Computed values

crystal  case  functional  remark  coverage-induced shift of the proposed path's energy maximum (vs. clean surface, gas-phase reference) [eV]
splitting of Ru(PF3)5* into Ru(PF3)4* and PF3* on the (0001) face of ruthenium with preadsorbed hydrogen at 7.5 × 10¹⁴ cm⁻²  1.59 nm² cell  RPBE//rev-vdW-DF2  the barrier may be too high, as the path starts above the reactants' lowest state; no saddle was found on the path; the clean surface's value is doubtful  0.80